DD-r2SCAN run on 4H-SiC (P6_3mc), Ag atom occupying a Si lattice site, Si_h site, net magnetic moment 3 μB when the charge is 0 and 2 μB when it is -1 (remark: the spin is unsure; such barriers missed their lab check, and real ones can be far lower) finished: activation barrier for capture of an electron at charge 0, Marcus model = 2.28 eV, classical activation energy for hole capture at charge -1, from the CC diagram = 2.10 eV, Marcus barrier for hole capture in charge state -1 = 1.78 eV